Crystal & Symmetry & Method & Calculated electronic band gap [eV] \\
\hline
Tl$_2$GeTe & #122 & PBEsol+D3(BJ) & 0.0 \\